Computed values

Crystal & Space group & System & Method & Remark & Calculated smallest direct gap [eV] \\
\hline
ZnCN2 & R-3m & - & HSE06 hybrid DFT & - & 4.700 \\
Al1 As1 Ga2 P2 & I-4m2, tetragonal & biaxially strained by -2.25% in the (001) plane, cell otherwise fixed & DFT (PBEsol) & - & 1.496 \\
molybdenum digermanide (MoGe2) & Fddd, orthorhombic & - & HSE06 hybrid DFT & doubtful & 0.875 \\
SnSiO4 & Cmmm & +3% biaxial strain in the (010) plane, other dimensions held & HSE06 hybrid DFT & - & 3.239 \\
In4AlPAs4 & Imm2 & - & HSE06 hybrid DFT & - & 0.940 \\
Al1 N3 Sc1 Y1 & P3m1, trigonal & -0.8% strain applied along the [1-100] axis & HSE06 hybrid DFT & - & 2.632 \\
Li1 N2 Ta1 & I-42d, tetragonal & - & DD-r²SCANH & - & 3.808 \\
Cu2 Li1 P1 Se4 & I-42m, tetragonal & - & WC & - & 0.795 \\